Calculated properties

PET-OMAD-S (machine-learned potential) predicts that ordered Ba0.5Sr0.5Bi3 [P4/mmm] has a volume of 31.7 Å³/atom.